Calculated properties

| Crystal | Symmetry | Theory | Shear modulus G [GPa] | Young's modulus [GPa] |
|---|---|---|---|---|
| CuMg2AlSe4 | Pmn2_1 | r2SCAN+rVV10 | 21 | 56 |
| La4GeTe3 | I4/mmm | r2SCAN meta-GGA | 31 | 80 |